{"compound": "GaNb4Ge (101) surface", "space_group": "P4/mcc, no. 124", "system": "4.0 Å thick film", "method": "hybrid DFT (HSE06)", "work function Φ [eV]": 4.3}